Task: estimate the PBEsol result for the (110) surface of NbAs2 (space group C2/m) (6.2 Å film).
Answer: γ_surf 1.52 J/m²

Task: estimate the PBEsol result for the (100) facet of BiNbTe₄ (space group Pmn2₁) (3.8 Å slab).
Answer: γ_surf 0.23 J/m²